DFT results

Calculations on monoclinic ScAgBr4 (No. 10) with PBE+D3(BJ) yield an average nearest-neighbor distance at the 3-coordinate Br site of 2.765 Å.